{"compound": "Fd-3m ScNi2(111) on P63/mmc MoS2(0001)", "method": "r2SCAN+rVV10 with HSE06 band edges", "remark": "this method failed a lab check: a barrier's change between two metals on one substrate", "n-type Schottky barrier height [eV]": 0.636, "p-type Schottky barrier height [eV]": 0.810}